First-principles data

SiH4* + I* ⟶ SiH3* + HI* over the Si-terminated tetragonal-phase MoSi2(112) slab precovered with 5.6 I atoms per nm², 1.24 nm² cell / r2SCAN+rVV10//rev-vdW-DF2 (remark: the same calculation in rev-vdW-DF2 missed its lab check on clean surfaces' barriers; the surface itself rearranges; the search may have missed a lower arrangement of the layer) / reverse activation barrier from the separately adsorbed products: 1.04 eV / energy of the transition state less that on the clean surface, both relative to the gas: 1.42 eV
GaN(0001), with NH2 on three in four of the top Ga atoms and NH3 on the rest, after adsorbing 5.7 HF per nm², removal of one surface atom as GaF3(g), 1.05 nm² cell / HSE06//r2SCAN+rVV10 (remark: not checked against measurements; an upper bound; the polar slab has an unscreened field) / removal energy (at the easiest site found, with any ligands taken from the surface): 4.92 eV
P absorbed interstitially just under the Sc-terminated ScSi(010) surface, axes c < a < b, 1.7 P atoms/nm², most stable site 2.15 to 4.3 Å deep / rev-vdW-DF2 / vibrational frequency of P in the fixed host (lowest of three modes): 330 cm⁻¹ / vibrational frequency of P in the fixed host (middle of three modes): 338 cm⁻¹ / vibrational frequency of P in the fixed host (highest of three modes): 381 cm⁻¹
1,3-CHD* on Ru(0001) precovered with 5.9 CH3 nm⁻², 1.02 nm² cell, chd: 1,3-cyclohexadiene / RPBE//rev-vdW-DF2 (remark: the same calculation in rev-vdW-DF2 missed its lab check on clean surfaces) / adsorption energy (negative if bound): 0.85 eV / change in adsorption energy from the clean surface (positive if weaker): 1.57 eV